Compound  Space group  Case  Functional  Theoretical largest Eg near the Fermi energy [eV]  Theoretical energy gap between occupied and unoccupied states [eV]  Total spin magnetic moment of the cell [μB]  Largest atomic spin magnetic moment [μB]
Mg2CoWO6  R3  V_W^0, periodic cell with 40 atoms  HSE03  1.546  1.546  12  2.664